DFT results

zinc-blende gallium arsenide, carbon-on-arsenic substitution by HSE06 → nearest-neighbor C-Ga distance (charge state -1) 2.06 Å, off-centre displacement of the C atom at charge -1 0.02 Å